{"formula": "K₃H₂F", "sg": "Immm", "xc": "HSE06", "mean atomic volume [A^3/atom]": 21.4}
{"formula": "Mo2RuAl3", "sg": "P63/mmc", "xc": "r²SCAN", "mean atomic volume [A^3/atom]": 14.4}
{"formula": "intermetallic CaMg₂Al₂", "sg": "I4/mmm", "xc": "TM", "mean atomic volume [A^3/atom]": 23.3}
{"formula": "BaTiWO6", "sg": "P312", "xc": "CHGNet 0.3.0+D3(BJ) (machine-learned potential)", "mean atomic volume [A^3/atom]": 15.0}
{"formula": "K2Bi2O5", "sg": "P1", "xc": "WC", "mean atomic volume [A^3/atom]": 19.9}
{"formula": "Al₃B₂P₅", "sg": "Imm2", "xc": "HISS", "mean atomic volume [A^3/atom]": 16.4}
{"formula": "CsBeBrCl2", "sg": "Cc", "case": "+1.2% uniaxial strain along [100]", "xc": "PBEsol", "mean atomic volume [A^3/atom]": 31.4}
{"formula": "Ta4W3Al", "sg": "Pmmm", "xc": "PBEsol", "mean atomic volume [A^3/atom]": 16.5}